Task: estimate the r2SCAN, for its lowest face result for LaNb4O6 in P4/mmm, tetragonal.
Answer: surface energy 1.17 J/m² and work function 2.40 eV